Calculated properties

Formula & Symmetry & System & Theory & Result \\
\hline
AuInTe2 & Pbcn & 197Au Mössbauer spectrum & r²SCAN+rVV10 & quadrupole splitting (QS) at the Au site -5.16 mm/s; V$_{zz}$(Au) -48.5 ×10²¹ V/m²; EFG asymmetry (Au) 0.13 \\
Hf$_4$Ba$_5$S$_{13}$ & I4/mmm & negative charge carriers (e⁻) & HSE06 + spin-orbit coupling & (PF/τ)_max (300 K) 5.0 ×10¹⁰ W/(m K² s); (PF/τ)_max (600 K) 11 ×10¹⁰ W/(m K² s); (PF/τ)_max (900 K) 19 ×10¹⁰ W/(m K² s) \\
Sc3Si2 & P4/mbm & - & DFT-r2SCAN & Curie transition temperature 37 K \\
GaScF$_6$ & Fm$\bar{3}$m & negative charge carriers (e⁻) & HSE06 + spin-orbit coupling & 300 K Seebeck coefficient when doped to 1e+18 carriers per cubic centimeter -662 μV K⁻¹; 300 K Seebeck coefficient when doped to 1e+19 carriers per cubic centimeter -468 μV K⁻¹; 300 K Seebeck coefficient when doped to 1e+20 carriers per cubic centimeter -301 μV K⁻¹; 300 K Seebeck coefficient when doped to 1e+21 carriers per cubic centimeter -215 μV K⁻¹ \\